Q: What does HSE06 give for the point defect Br(S) (site 2 of 3) in BeZn5S3Se3 in Cm, #8 (substituted fraction x = 1/9)?
A: The substitution energy is 2.42 eV.

Q: What does r²SCAN give for NiPtCu12 in P-1, #2?
A: The mean atomic volume is 11.7 Å³ per atom.

In the lab, ZrS2 (C6, P-3m1) shows a band gap of 1.68 eV (indirect).
Q: What does HSE06+D3(BJ) give for zirconium disulphide in P63mc, #186?
A: The theoretical widest DOS gap near the Fermi level EF is 1.753 eV and the theoretical E_gap (HOMO-LUMO) is 1.753 eV.

Q: What does HSE06 give for a (001)-oriented ordered Mg0.5Zn0.5Te surface in Pnma, #62 (film thickness 11.5 Å)?
A: The ionization potential is 5.39 eV.

Task: estimate the GGA-PBEsol result for the point defect Cu(i) (q = 0) in K2WCl4Br2 in I4/m, #87 (36-atom simulation cell) (remark: doubtful: two programs disagree under PBEsol).
Answer: N(E) within ~0.4 eV of EF 0.422 states/eV per atom and largest atomic spin magnetic moment 1.404 μB

Q: What does PET-OMAD-S (machine-learned potential) give for GeSi7C7Sn in R3m, #160?
A: The E_form is 0.08 eV atom⁻¹.

Q: What does HSE06 give for a (001)-oriented TaCuGe surface in Pnma, #62 (film thickness 14.7 Å) (remark: doubtful: it includes the strain energy of another functional's geometry)?
A: The surface energy is 2.13 J m-2.

Q: What does LAK give for RhSn2 in I4/mcm?
A: The N(E) within ~0.4 eV of EF is 0.360 states/eV per atom.

Q: What does r2SCAN+SOC give for a (100)-oriented Ti5AlPb2 surface in I4/mcm, #140 (film thickness 10.6 Å)?
A: The N(E) within ~0.2 eV of EF is 1.238 states/eV per atom.

Q: What does HSE06 give for a (110)-oriented Y5CuGa4 surface in P4/mmm, #123 (film thickness 9.8 Å) (remark: doubtful: it includes the strain energy of another functional's geometry)?
A: The surface energy is 1.06 J m-2.

Task: estimate the r²SCAN result for Ga substituting for Hf in rock-salt HfN in Fm-3m (1 in 16).
Answer: unit-cell parameter a 4.501 angstrom, mean dopant–neighbour distance over the 6 closest atoms 2.175 angstrom and change in average atomic volume -0.694 %

Task: estimate the r2SCAN+SOC result for the point defect Pb(Ga) in BaZn3Ga4 in P4/mmm, #123 (substituted fraction x = 1/16).
Answer: substitution energy 0.33 eV